Calculated properties

LDA (VWN) run on SnCuNi2 (space group Ama2, #40), (001) biaxial strain, ε = +1% finished: DOS within ~0.2 eV of EF = 0.592 states/eV per atom